Calculated properties

[ωB97X-D3(BJ)] reactant adduct in the vapor-phase protolysis step Nb(CH3)3Cl2 + HCl → Nb(CH3)2Cl3 + CH4, spin singlet: H-C internuclear distance for the bond formed in going from reactants to products = 3.32 angstrom, Mayer bond order of the H–C bond formed in the reaction = 0.00
[ωB97X-D3(BJ)] the reactant complex of the gas-phase reaction CoCp(CO)2 + Si(OH)4 → Co(OSi(OH)3)(CO)2 + CpH, singlet; second reactant: a molecular model of a silanol, in a model with no Si-H; surface modeled: silica: H-C internuclear distance for the bond formed in going from reactants to products = 2.72 angstrom, Mayer bond order of the H–C bond formed in the reaction = 0.03